Simulation summary

triclinic Ge₅Si₂C₉ (space group P1), substitutional antimony on the germanium site (Sb(Ge)) (site 2 of 5), 1 in 15 | PET-OMAD-S (machine-learned potential) | energy of substitution 1.57 eV